Computed values

PdSn₄ [Ccce] | phonons alone in PBEsol, at 300 K | electron λ_mfp(300 K): 8.6 nm